crystal & space group & theory & remark & result \\
\hline
CoIrP (cobalt iridium phosphide) & Pnma & r2SCAN & - & maximum magnetic moment on an individual atom 1.49 μB; magnetisation μ$_{0M}$ 0.00 T; Fermi-level spin polarization magnitude 0.00 %; energy by which FM order is favored over the best competing order -23.9 meV per magnetic atom \\
Bi$_2$CoSnO$_6$ (bismuth cobalt tin oxide) & P2$_1$/c & HSE06+D3 & - & maximum magnetic moment on an individual atom 2.59 μB; magnetisation μ$_{0M}$ 0.00 T; energy by which FM order is favored over the best competing order -44 meV per magnetic atom \\
SrFeAsO & P4/nmm & r2SCAN & - & maximum magnetic moment on an individual atom 2.44 μB; magnetisation μ$_{0M}$ 0.00 T; Fermi-level spin polarization magnitude 0.00 %; energy by which FM order is favored over the best competing order -79 meV per magnetic atom \\
HfRuTaO$_7$ (hafnium ruthenium tantalum oxide) & P2$_1$/c & r2SCAN+rVV10 & - & maximum magnetic moment on an individual atom 1.39 μB; energy by which FM order is favored over the best competing order -135 meV per magnetic atom \\
Er$_6$CoBr$_{10}$ (erbium cobalt bromide) & P-1 & r2SCAN+rVV10 & 4f moments left out; the magnetic order is undecided & maximum magnetic moment on an individual atom 0.30 μB; magnetisation μ$_{0M}$ 0.02 T; energy by which FM order is favored over the best competing order -1 meV per magnetic atom \\
CoSnF7 & R-3 & r2SCAN+U+rVV10 & - & maximum magnetic moment on an individual atom 2.97 μB; magnetisation μ$_{0M}$ 0.00 T; energy by which FM order is favored over the best competing order -2.6 meV per magnetic atom \\
Fe$_8$Ti$_3$O$_{16}$ (iron titanium oxide) & Cc & r2SCAN+U & the magnetic order is undecided & maximum magnetic moment on an individual atom 3.88 μB; magnetisation μ$_{0M}$ 0.00 T; energy by which FM order is favored over the best competing order -59.8 meV per magnetic atom \\
Fe2RuAl3 & P4/mmm & r2SCAN & - & maximum magnetic moment on an individual atom 2.16 μB; magnetisation μ$_{0M}$ 0.00 T; Fermi-level spin polarization magnitude 0.00 %; energy by which FM order is favored over the best competing order -67 meV per magnetic atom \\
intermetallic FeIr$_8$ & I4/mmm & r2SCAN & - & maximum magnetic moment on an individual atom 3.07 μB; magnetisation μ$_{0M}$ 0.17 T; Fermi-level spin polarization magnitude 17 %; energy by which FM order is favored over the best competing order 103 meV per magnetic atom \\
Y2CuHfO6 & C2/c & r2SCAN & - & maximum magnetic moment on an individual atom 0.51 μB; magnetisation μ$_{0M}$ 0.00 T; energy by which FM order is favored over the best competing order -96.7 meV per magnetic atom \\
NaCo2F6 & P312 & r2SCAN+U & - & maximum magnetic moment on an individual atom 3.15 μB; magnetisation μ$_{0M}$ 0.00 T; energy by which FM order is favored over the best competing order -3 meV per magnetic atom \\
Zn11Fe2O14 & R3m & r2SCAN+U & - & maximum magnetic moment on an individual atom 4.06 μB; energy by which FM order is favored over the best competing order -135 meV per magnetic atom \\
VAu$_2$N (vanadium gold nitride) & P3m1 & r2SCAN & the magnetic order is undecided & maximum magnetic moment on an individual atom 0.44 μB; magnetisation μ$_{0M}$ 0.03 T; Fermi-level spin polarization magnitude 7 %; energy by which FM order is favored over the best competing order 0.0 meV per magnetic atom \\
GdIn$_3$O$_6$ (gadolinium indium oxide) & R3 & r2SCAN & the magnetic order is undecided & maximum magnetic moment on an individual atom 6.84 μB; magnetisation μ$_{0M}$ 0.61 T; energy by which FM order is favored over the best competing order 0.0 meV per magnetic atom \\
Sc2GaB2 & Pmm2 & r2SCAN & - & maximum magnetic moment on an individual atom 0.38 μB; magnetisation μ$_{0M}$ 0.00 T; Fermi-level spin polarization magnitude 0.00 %; energy by which FM order is favored over the best competing order -5 meV per magnetic atom \\
cubic cobalt diselenide & - & r2SCAN+rVV10 & - & maximum magnetic moment on an individual atom 1.09 μB; magnetisation μ$_{0M}$ 0.23 T; Fermi-level spin polarization magnitude 97 %; energy by which FM order is favored over the best competing order 98.8 meV per magnetic atom \\